First-principles data

- Ba₅Sb₂O₂ [Amm2, #38]: r²SCAN density 5.29 g/cm³, energy above competing phases 38 meV/atom, cohesive energy 4.30 eV/atom
- Lu₆Ta₃C₈ [P3̄1m, #162]: r²SCAN density 11.90 g/cm³, energy above competing phases 38 meV/atom, cohesive energy 7.16 eV/atom, states at Fermi level 0.23 per eV per atom
- VCoNi₂ [Cmcm, #63]: r²SCAN density 8.66 g/cm³, energy above competing phases 16 meV/atom, cohesive energy 4.83 eV/atom, states at Fermi level 0.60 per eV per atom
- K₂HgO₂ [I4/mmm, #139]: r2SCAN+D4 density 4.92 g/cm³, energy above competing phases -225 meV/atom
- TlGa₂(BO₃)₃ [C2/c, #15]: r2SCAN+rVV10 density 6.11 g/cm³, energy above competing phases 25 meV/atom, cohesive energy 5.66 eV/atom
- Nb₃Rh₂B₄ [Immm, #71]: r²SCAN density 8.67 g/cm³, energy above competing phases 26 meV/atom, cohesive energy 6.81 eV/atom, states at Fermi level 0.35 per eV per atom
- SrCaTeSe [P63mc]: r2SCAN+rVV10 density 4.44 g/cm³, energy above competing phases 62 meV/atom, cohesive energy 4.47 eV/atom
- Co₃Ni₂Pt [C2, #5]: r²SCAN density 11.70 g/cm³, energy above competing phases 50 meV/atom, cohesive energy 4.90 eV/atom, states at Fermi level 0.82 per eV per atom
- RhGeTe [Pbca, #61]: r²SCAN density 8.45 g/cm³, energy above competing phases -51 meV/atom, cohesive energy 4.38 eV/atom
- AlV(P₂O₇)₂ [P1̄, #2]: r2SCAN+rVV10 density 2.71 g/cm³, energy above competing phases 35 meV/atom, cohesive energy 5.64 eV/atom
- LuSiO [R3̄m, #166]: r²SCAN density 7.48 g/cm³, energy above competing phases 6 meV/atom, cohesive energy 6.27 eV/atom
- Cd3Te2Se [Cc]: r2SCAN+rVV10 density 5.73 g/cm³, energy above competing phases 7 meV/atom, cohesive energy 2.52 eV/atom
- Cu₂CdGeTe₂S₂ [C2, #5]: r2SCAN+rVV10 density 5.57 g/cm³, energy above competing phases 40 meV/atom, cohesive energy 3.42 eV/atom
- CaFe₄(AsO₄)₂(SO₄)₄ [P1̄, #2]: r2SCAN+rVV10 density 3.45 g/cm³, energy above competing phases 29 meV/atom, cohesive energy 4.77 eV/atom
- Li2Ni2Ga3 [R-3m]: r²SCAN density 5.53 g/cm³, energy above competing phases 99 meV/atom, cohesive energy 3.29 eV/atom, states at Fermi level 0.31 per eV per atom
- Y₁₁CuW₁₂O₄₈ [C2/m, #12]: r2SCAN+U density 7.13 g/cm³, energy above competing phases 106 meV/atom
- Nb₄Pt₅Sn₅ [I4̄, #82]: r²SCAN density 10.67 g/cm³, energy above competing phases -92 meV/atom, cohesive energy 5.61 eV/atom
- CuV₂O₆ [Pbam, #55]: r2SCAN+U+rVV10 density 3.87 g/cm³, energy above competing phases 93 meV/atom
- Th₁₃N₁₄ [R3̄m, #166]: r²SCAN density 11.44 g/cm³, energy above competing phases 29 meV/atom, cohesive energy 7.07 eV/atom, states at Fermi level 0.39 per eV per atom
- Pt₄Zn [I4/m, #87]: r²SCAN density 18.77 g/cm³, energy above competing phases 49 meV/atom, cohesive energy 5.07 eV/atom, states at Fermi level 1.01 per eV per atom
- triclinic NbS₃: r2SCAN+D4 density 4.05 g/cm³, energy above competing phases 19 meV/atom [experimental value: density 4.143 g/cm³ (distorted ZrSe3 type)]
- TiFe3Co8Si4 [Pm-3m]: r²SCAN density 7.43 g/cm³, energy above competing phases 15 meV/atom, cohesive energy 5.17 eV/atom, states at Fermi level 0.21 per eV per atom
- Zr₃Al₂C₂ [R3̄m, #166]: r²SCAN density 5.05 g/cm³, energy above competing phases 189 meV/atom, cohesive energy 6.28 eV/atom, states at Fermi level 0.51 per eV per atom
- Ni₅Nb₃O₁₂ [R3, #146]: r2SCAN+U density 5.94 g/cm³, energy above competing phases 101 meV/atom